Simulation summary

We ran HSE03 on ScSb (P63/mmc) (remark: doubtful) and found that its near-Fermi-level density of states (DOS, window half-width ≈ 0.4 eV) is 0.132 states/eV per atom. We ran r2SCAN on Ti substituting for V in VNi2Ga (Fm-3m) (1 in 8) and found that its cell parameter a is 5.753 Å, its average nearest-neighbor distance at the 8-coordinate dopant site is 2.533 Å and its relative change in volume per atom is 0.608 %. We ran SevenNet-l3i5 (machine-learned potential) on a (110)-oriented surface of Hf4CoAg (#123) (8.9 Å film) and found that its surface energy is 1.5 J m-2. When CoGa2Al6 (P-62m) is calculated with LDA, the calculated energy band gap is 0.0 eV. When Co3Cu3S8 (R-3m) is calculated with r2SCAN, the cell parameter a is 6.663 Å and the unit-cell parameter c is 16.76 Å. We ran r2SCAN on the (010) surface of Pt2GeSi2 (P21/m) (5.4 Å film) and found that its calculated energy band gap is 0.0 eV. We ran PBEsol on a (001)-oriented surface of Mg2GeO4 (magnesium orthogermanate) (#70) (5.4 Å film) and found that its surface energy is 1.0 J m-2. We ran MEAM (force field) on CoPt2 (#141) and found that its volume per atom is 14 A^3/atom. We ran BLYP on K2MgCoH6 (#147) and found that its near-Fermi-level density of states (DOS, window half-width ≈ 0.4 eV) is 0.290 states/eV per atom. When neutral C in an interstitial position (C(i)) in Ag2In6Sn (#8) (27-atom cell) is calculated with HSE06, the near-Fermi-level density of states (DOS, window half-width ≈ 0.4 eV) is 0.357 states/eV per atom. We ran OFR2 on a Pb-on-Sn substitution (Pb(Sn)) in D019 Ti3Sn (#194) (16.7% Pb) and found that its near-Fermi-level density of states (DOS, window half-width ≈ 0.4 eV) is 1.207 states/eV per atom. When Ir substituting for Pt in PtPdF5 (C2/c) (1 in 4) is calculated with PBEsol (remark: doubtful: the cells may be in different spin or electronic states, so their differences needn't come from the stated change), the near-Fermi-level density of states (DOS, window half-width ≈ 0.4 eV) is 0.414 states/eV per atom. We ran PBEsol on Ta2Ru3 (#139) and found that its calculated energy band gap is 0.0 eV. We ran SG4 on a (100)-oriented surface of NbRh (#51) (13.6 Å film) and found that its vacuum work function is 4.2 eV. When a (11-20)-oriented surface of BaCuBi (#187) (6.9 Å film) is calculated with PBEsol, the surface energy is 0.7 J m-2. We ran r2SCAN on the (0001) surface of Ti2VMo2 (R-3m) (13.5 Å film) and found that its vacuum work function is 3.5 eV. We ran PET-OMAD-S (machine-learned potential) on a (0001)-oriented surface of V2Mo2Al3 (#166) (6.1 Å film) and found that its surface energy is 2.1 J m-2. When a neutral Pt-site vacancy (V(Pt)) (10-fold site) in HfPt2NiSi4 (#6) (32-atom cell) is calculated with optB88-vdW, the near-Fermi-level density of states (DOS, window half-width ≈ 0.4 eV) is 0.377 states/eV per atom. When a neutral Se-site vacancy (V(Se)) (site 1 of 6) in TaSn3S2Se6 (#156) (48-atom cell) is calculated with HSE06+D3(BJ) (remark: doubtful: the average over energy may be far from the value at the Fermi level itself, and can even change the other way), the near-Fermi-level density of states (DOS, window half-width ≈ 0.4 eV) is 0.077 states/eV per atom. When the (10-10) surface of FeCo8Ni3 (P-31m) (7.4 Å film) is calculated with PET-OMat-S (machine-learned potential), the surface energy is 2.5 J m-2. When a (10-10)-oriented surface of Ru3PtGa4 (#166) (6.1 Å film) is calculated with GAM, the vacuum work function is 4.4 eV. We ran HSE06 on an As-on-Te substitution (As(Te)) in SrLaAgSTe2 (#63) (1 in 12) and found that its calculated energy of the lowest unoccupied state relative to the highest occupied state is 0.000 eV. We ran MS-B86bl on a sheet of TaNbCSe2 (P3m1) (2 layers) (remark: doubtful: the differences between the cells may be largely numerical noise or rounding) and found that its vacuum work function is 4.9 eV. When a Sn-on-Al substitution (Sn(Al)) in ZrRhAl2 (#123) (1 in 16) is calculated with LDA (remark: doubtful: it includes the strain energy of another functional's geometry), the ΔE_sub is 0.7 eV. When LaPdSn2 (Cmcm) is calculated with MACE-MPA-0 (machine-learned potential), the ΔH_f is -0.8 eV/atom. We ran WC on Cu2FeSiS4 (#31) and found that its calculated energy of the lowest unoccupied state relative to the highest occupied state is 0.059 eV. When a neutral Br-site vacancy (V(Br)) in Tl2PdBr4 (#123) (28-atom cell, from the pure elements) is calculated with HSE06 (remark: doubtful: it includes the strain energy of another functional's geometry), the formation energy E_f is 1.7 eV. We ran r²SCAN+rVV10 on a (11-20)-oriented surface of ordered In0.75Al0.25N (#166) (4.8 Å film) and found that its vacuum work function is 4.6 eV. When SiO2 (Cmc21) is calculated with vdW-DF-C09 (remark: doubtful: it includes the strain energy of another functional's geometry), the ΔH_f is -2.8 eV/atom. As measured, SiO2 (cristobalite) has a formation enthalpy of -909.5 kJ/mol (298 K, marked uncertain). When La2RhAs2 (#194) is calculated with PBEsol, the ΔH_f is -1.3 eV/atom. We ran WC on Sr2Ni4GeSi (#164) and found that its near-Fermi-level density of states (DOS, window half-width ≈ 0.2 eV) is 0.621 states/eV per atom. When a (0001)-oriented surface of CmCl3 (#176) (8.2 Å film) is calculated with HSE06, the magnetic moment per atom is 1.8 μB/atom.